DFT results

We ran r2SCAN+rVV10 on CoMnAsF (P2$_{1}$/c, #14) and found that its volume is 14 Å³/atom.
We ran r2SCAN+U on TiGeO$_{2}$ (P6$_{3}$/mmc, #194) and found that its volume is 15 Å³/atom.
When neodymium molybdenum oxide (NdMo$_{2}$O$_{7}$) (Pnma, #62) is calculated with DFT (r2SCAN), the volume is 13 Å³/atom.
When Zr2(CN2)N2 (Immm) (no spin) is calculated with r2SCAN+rVV10, the volume is 15 Å³/atom.
When Fe4SnSe3S2 (P1) is calculated with r2SCAN+rVV10, the volume is 22 Å³/atom.
When NbSeO$_{4}$ (P1, #1) is calculated with r2SCAN+rVV10, the volume is 15 Å³/atom.
We ran r2SCAN+rVV10 on TeSO (P-1) and found that its volume is 21 Å³/atom.
We ran DFT (r2SCAN) on MoGa2Si (C2/c) and found that its volume is 17 Å³/atom.
We ran DFT (r2SCAN) on yttrium iron carbide (Y$_{3}$FeC$_{4}$) (Immm, #71) and found that its volume is 14 Å³/atom.
We ran DFT (r2SCAN) on hafnium platinum silicide (Hf$_{4}$PtSi$_{5}$) (P4/m, #83) and found that its volume is 16 Å³/atom.
When CoMn2S3 (Cmc21) is calculated with r2SCAN+rVV10, the volume is 20 Å³/atom.
We ran DFT (r2SCAN) on MgTiNb$_{2}$ intermetallic (P$\bar{3}$m1, #164) and found that its volume is 19 Å³/atom.